DFT results

1. copper tin antimonide (Cu12Sn3Sb) in Pmm2, -0.75% equibiaxial strain in (001): r2SCAN average volume per atom 14.1 Å³ per atom
2. intermetallic Fe5Pd in P-3m1: PBEsol (remark: not the ground state) average volume per atom 12.2 Å³ per atom